{"compound": "a-InGaZnO₄ (cooling rate 3 K/ps)", "system": "O atom (bonded to 2 In, 1 Ga and 1 Zn; 3.17 Å from the defect) at interstitial H (charge +1; as a hydroxyl; nearest metals Zn at 2.4 Å, In at 2.7 Å, Zn at 2.9 Å, Ga at 3.0 Å and Zn at 3.0 Å)", "method": "r2SCAN", "remark": "not checked against measurements; a learned potential made the glass; includes a lasting rearrangement of the glass; without the cell's charged background, about 0.2 eV higher per unit of positive charge; with the core hole its sign may differ", "O 1s binding energy shift in the initial-state approximation, relative to the O mean in the pristine film [eV]": -0.14, "initial-state O 1s core-level binding energy shift relative to the same atom in the defect-free structure [eV]": 0.03}